DFT results

r2SCAN meta-GGA predicts that AuCu5Sn6 [C2/m] (+4.5% shear strain between [001] and [010]) has a calculated band gap Eg of 0.0 eV.